First-principles data

We ran SCAN on corundum-type vanadium(III) oxide [R-3c, rhombohedral] and found that its bulk modulus is 217 GPa. In the lab, it shows a bulk modulus of 171 GPa (karelianite, isothermal, pressure derivative assumed 4, high-pressure XRD). When rock-salt LiBr [Fm-3m] is calculated with vdW-DF-cx, the isotropic shear modulus is 19.5 GPa, the isotropic Young's modulus is 47.7 GPa, the isotropic Poisson's ratio is 0.222, the elastic constant C11 is 53.8 GPa, the elastic constant C12 is 15.9 GPa and the elastic constant C13 is 15.9 GPa. As measured, LiBr (Fm-3m) has a shear modulus of 15.02 GPa (NaCl structure, polycrystal, 298 K, Voigt-Reuss-Hill average of single-crystal constants, from single-crystal elastic constants), a Young's modulus of 37.67 GPa (NaCl structure, polycrystal, 298 K, Voigt-Reuss-Hill average of single-crystal constants, from single-crystal elastic constants), a Poisson's ratio of 0.253 (rock salt, 295 K, Hill average of single-crystal elastic constants, ultrasonic pulse), a C11 of 39.4 GPa (single crystal, 298 K) and a C12 of 18.7 GPa (rocksalt).